Computed values

CeTe (Pm-3m)
functional: r²SCAN+rVV10
Im ε_inter at ħω = 3 eV: 6.4
Im ε_inter at ħω = 5 eV: 13

Nb6Si5 (Ibam)
functional: r2SCAN
Im ε_inter at ħω = 3 eV: 18
Im ε_inter at ħω = 5 eV: 11